Relaxed structures from a DFT study of Sr on Hf's site next to Ti on Hf's site in HfZrO4 (Pc); polar orthorhombic phase, Hf and Zr in alternate (001) planes

They can include metastable forms, forms that only their symmetry keeps from distorting, and reference structures, such as a clean host or a free molecule. Many lattices were held, and may come from another functional. Learned potentials proposed many of the starting structures, and made any amorphous part.

A supercell with the defect (51 Hf, 208 O, 1 Ti and 52 Zr atoms), relaxed in r2SCAN:
312
Lattice="-5.2654 -15.1533 0.008 0.0231 5.0511 -15.2342 15.7886 0 5.0542" pbc="T T T"
O -3.808 -10.28 -13.951
O -1.185 -4.861 -13.965
O 1.448 -0.187 -13.97
O -1.186 0.2 -13.968
O 0.705 -7.936 -13.421
O -1.926 -7.211 -13.411
O 0.708 -2.885 -13.416
O -1.924 -2.158 -13.413
O 0.717 2.176 -13.431
O 3.342 2.89 -13.423
Zr -2.763 -8.923 -12.697
Zr 2.496 -8.917 -12.695
Zr -0.134 -6.234 -12.688
Zr -2.767 -3.861 -12.683
Zr 2.497 -3.866 -12.695
Zr -0.135 -1.178 -12.693
Zr 5.131 -1.185 -12.701
Zr 2.497 1.186 -12.695
Zr 5.132 3.866 -12.699
O -4.017 -10.288 -11.406
O 1.24 -10.292 -11.41
O -1.39 -9.912 -11.409
O 3.865 -9.914 -11.414
O 1.243 -5.24 -11.41
O 6.507 -5.246 -11.417
O -1.39 -4.861 -11.407
O 3.875 -4.86 -11.415
O 1.244 -0.186 -11.413
O 6.512 -0.196 -11.419
O 3.88 0.19 -11.417
O 9.143 0.182 -11.425
O 11.749 4.868 -11.429
O -3.356 -7.893 -10.891
O 1.921 -7.906 -10.868
O 7.192 -7.911 -10.875
O -0.713 -7.247 -10.865
O 4.554 -7.245 -10.875
O 1.926 -2.856 -10.867
O 7.197 -2.869 -10.87
O -0.709 -2.191 -10.868
O 4.561 -2.193 -10.869
O 9.814 -2.217 -10.893
O 1.93 2.191 -10.867
O 7.188 2.19 -10.876
O 12.451 2.2 -10.892
O 4.559 2.858 -10.871
O 9.816 2.855 -10.88
Hf -2.44 -11.275 -10.152
Hf 0.191 -8.929 -10.153
Hf 5.45 -8.929 -10.164
Hf -2.443 -6.221 -10.153
Hf 2.823 -6.222 -10.158
Hf 0.191 -3.875 -10.154
Hf 5.456 -3.881 -10.164
Hf 10.725 -3.885 -10.166
Hf 2.824 -1.171 -10.159
Hf 8.091 -1.175 -10.166
Hf 13.353 -1.172 -10.175
Hf 0.189 1.185 -10.162
Hf 5.457 1.169 -10.164
Hf 10.727 1.174 -10.174
Hf 8.087 3.875 -10.165
Hf 13.362 3.896 -10.19
Ti 10.772 -8.858 -10.139
Hf 8.083 -6.248 -10.146
O 9.392 -9.861 -8.975
O -3.825 -10.29 -8.884
O 1.44 -10.293 -8.889
O 6.718 -10.283 -8.904
O -1.193 -9.913 -8.887
O 4.076 -9.915 -8.894
O 1.439 -5.241 -8.89
O 6.712 -5.245 -8.905
O 11.974 -5.239 -8.9
O -1.194 -4.862 -8.889
O 4.075 -4.864 -8.895
O 9.347 -4.866 -8.9
O 1.438 -0.19 -8.891
O 6.705 -0.194 -8.9
O 11.976 -0.181 -8.907
O 4.071 0.189 -8.895
O 9.341 0.188 -8.906
O 5.97 -7.933 -8.353
O 11.222 -7.947 -8.426
O 11.233 -2.882 -8.361
O 8.602 -2.165 -8.353
O 11.238 2.171 -8.359
O 13.872 2.921 -8.359
O 0.7 -7.938 -8.337
O -1.933 -7.218 -8.342
O 3.334 -7.217 -8.344
O 8.592 -7.194 -8.323
O 0.7 -2.887 -8.341
O 5.966 -2.893 -8.343
O 3.333 -2.165 -8.344
O 0.701 2.166 -8.342
O 5.965 2.162 -8.346
O 3.333 2.886 -8.343
O 8.6 2.886 -8.348
Zr 15.666 3.903 -7.68
Zr -0.144 -11.288 -7.611
Zr 5.127 -11.284 -7.62
Zr -2.774 -8.918 -7.606
Zr 2.489 -8.919 -7.614
Zr 7.767 -8.916 -7.639
Zr -0.144 -6.233 -7.611
Zr 5.122 -6.237 -7.619
Zr 10.395 -6.24 -7.629
Zr 2.488 -3.867 -7.614
Zr 7.759 -3.867 -7.624
Zr -0.145 -1.18 -7.62
Zr 5.121 -1.186 -7.62
Zr 10.392 -1.178 -7.628
Zr 2.49 1.182 -7.618
Zr 7.754 1.183 -7.624
Zr 13.029 1.203 -7.638
O 9.146 -9.906 -6.374
O 11.772 -0.183 -6.354
O 14.402 0.196 -6.36
O -4.03 -10.293 -6.323
O 1.237 -10.293 -6.333
O 6.511 -10.292 -6.347
O -1.398 -9.916 -6.328
O 3.873 -9.911 -6.338
O 1.235 -5.24 -6.331
O 6.503 -5.242 -6.344
O 11.765 -5.235 -6.349
O -1.399 -4.863 -6.331
O 3.869 -4.861 -6.338
O 9.138 -4.862 -6.347
O 1.238 -0.195 -6.326
O 6.503 -0.193 -6.341
O 3.87 0.19 -6.336
O 9.137 0.192 -6.347
O -3.347 -12.961 -5.787
O -0.716 -12.296 -5.779
O -3.349 -7.911 -5.78
O 1.917 -7.91 -5.787
O 7.185 -7.912 -5.801
O -0.718 -7.247 -5.787
O 4.55 -7.244 -5.794
O 9.817 -7.247 -5.809
O 1.92 -2.858 -5.786
O 7.185 -2.861 -5.796
O 12.445 -2.853 -5.807
O -0.719 -2.196 -5.802
O 4.55 -2.191 -5.791
O 9.816 -2.19 -5.803
O 7.182 2.191 -5.795
O 12.45 2.196 -5.806
O 9.819 2.861 -5.801
O 15.087 2.867 -5.823
Hf -2.451 -11.28 -5.07
Hf 2.817 -11.275 -5.081
Hf 8.093 -11.272 -5.104
Hf 0.183 -8.931 -5.076
Hf 5.453 -8.932 -5.088
Hf 10.719 -8.93 -5.097
Hf -2.449 -6.222 -5.072
Hf 2.815 -6.222 -5.08
Hf 8.082 -6.226 -5.093
Hf 0.182 -3.87 -5.072
Hf 5.448 -3.879 -5.085
Hf 10.712 -3.876 -5.092
Hf 2.816 -1.169 -5.074
Hf 8.082 -1.171 -5.088
Hf 13.348 -1.166 -5.103
Hf 0.185 1.17 -5.081
Hf 5.447 1.168 -5.081
Hf 10.716 1.173 -5.093
O -3.84 -10.299 -3.8
O 1.429 -10.294 -3.814
O 6.698 -10.295 -3.827
O -1.206 -9.915 -3.809
O 4.063 -9.911 -3.819
O 9.329 -9.911 -3.837
O 1.43 -5.243 -3.813
O 6.695 -5.244 -3.823
O 11.962 -5.238 -3.83
O -1.201 -4.866 -3.811
O 4.062 -4.862 -3.82
O 9.328 -4.862 -3.827
O 1.434 -0.194 -3.785
O 6.696 -0.19 -3.82
O 11.962 -0.19 -3.833
O 4.061 0.194 -3.811
O 9.329 0.191 -3.827
O 14.594 0.194 -3.842
O -4.568 -12.983 -3.269
O 0.69 -12.988 -3.261
O 3.325 -12.265 -3.266
O 8.593 -12.264 -3.282
O 0.69 -7.94 -3.26
O 5.957 -7.939 -3.27
O 11.228 -7.935 -3.285
O -1.94 -7.22 -3.256
O 3.325 -7.215 -3.263
O 8.593 -7.218 -3.277
O 0.688 -2.881 -3.263
O 5.956 -2.888 -3.269
O 11.221 -2.887 -3.275
O 3.329 -2.166 -3.269
O 8.59 -2.164 -3.273
O 13.856 -2.162 -3.289
O 11.222 2.163 -3.276
O -1.952 -12.266 -3.244
Zr 10.379 -11.285 -2.554
Zr 7.745 -8.921 -2.551
Zr 10.38 -6.234 -2.553
Zr 13.014 -3.864 -2.555
Zr 10.379 -1.182 -2.55
Zr 13.013 1.186 -2.56
Zr -2.805 -13.965 -2.504
Zr -0.155 -11.287 -2.535
Zr 5.115 -11.284 -2.545
Zr -2.783 -8.919 -2.529
Zr 2.481 -8.92 -2.54
Zr -0.152 -6.234 -2.533
Zr 5.113 -6.234 -2.543
Zr 2.472 -3.861 -2.545
Zr 7.745 -3.868 -2.548
Zr -0.16 -1.161 -2.508
Zr 5.107 -1.187 -2.539
Zr 7.744 1.185 -2.547
O 1.227 -10.294 -1.255
O 6.496 -10.295 -1.263
O 3.863 -9.909 -1.26
O 9.126 -9.913 -1.268
O 1.229 -5.235 -1.254
O 6.492 -5.24 -1.264
O 11.76 -5.243 -1.272
O -1.408 -4.867 -1.254
O 3.857 -4.857 -1.261
O 9.126 -4.862 -1.269
O 6.486 -0.187 -1.263
O 11.76 -0.188 -1.275
O 3.838 0.182 -1.255
O 9.123 0.19 -1.269
O 14.395 0.192 -1.287
O -1.404 -9.912 -1.249
O 1.158 -0.114 -1.2
O -3.38 -12.973 -0.659
O 1.904 -12.957 -0.712
O 7.179 -12.96 -0.718
O -0.739 -12.305 -0.712
O 4.541 -12.296 -0.718
O 9.809 -12.297 -0.725
O 1.91 -7.908 -0.712
O 7.175 -7.91 -0.724
O -0.723 -7.243 -0.703
O 4.545 -7.241 -0.71
O 9.809 -7.244 -0.724
O 7.172 -2.856 -0.721
O 12.438 -2.858 -0.73
O 1.895 -2.828 -0.735
O -0.735 -2.21 -0.714
O 4.536 -2.19 -0.71
O 9.807 -2.192 -0.721
Hf 0.174 -13.981 0.003
Hf 5.442 -13.981 -0.007
Hf -2.456 -11.273 0.014
Hf 2.81 -11.274 -0.004
Hf 8.077 -11.278 -0.007
Hf 0.178 -8.929 0.002
Hf 5.446 -8.929 -0.005
Hf 10.706 -8.929 -0.015
Hf 2.81 -6.222 -0.004
Hf 8.073 -6.226 -0.012
Hf 0.175 -3.876 -0.002
Hf 5.437 -3.875 -0.009
Hf 10.707 -3.878 -0.016
Hf 2.79 -1.16 0.008
Hf 8.072 -1.172 -0.011
Hf 13.344 -1.172 -0.024
O 11.955 -5.241 1.249
O 11.953 -0.196 1.245
O 14.59 0.192 1.228
O -1.204 -14.96 1.271
O 1.425 -10.291 1.265
O 6.697 -10.292 1.259
O 4.06 -9.912 1.26
O 9.329 -9.917 1.26
O 6.688 -5.244 1.256
O 4.055 -4.86 1.26
O 9.321 -4.864 1.251
O 6.689 -0.189 1.257
O 9.32 0.191 1.252
O 5.946 -12.987 1.802
O 3.314 -12.265 1.811
O 8.592 -12.267 1.82
O 5.958 -7.944 1.815
O 11.218 -7.942 1.802
O 3.32 -7.215 1.813
O 8.583 -7.224 1.802
O 5.95 -2.89 1.81
O 11.212 -2.89 1.801
O 8.578 -2.165 1.804
O 13.853 -2.169 1.78
Zr 7.742 -13.982 2.529
Zr 5.108 -11.288 2.534
Zr 10.384 -11.297 2.521
Zr 7.746 -8.928 2.543
Zr 10.371 -6.236 2.524
Zr 7.74 -3.871 2.531
Zr 13.007 -3.86 2.523
Zr 10.368 -1.185 2.526
O 11.749 -10.312 3.815
O 9.124 -9.983 3.822
O 11.749 -5.247 3.808
O 14.335 0.146 3.759
O 9.836 -12.423 4.406
O 12.433 -7.917 4.354
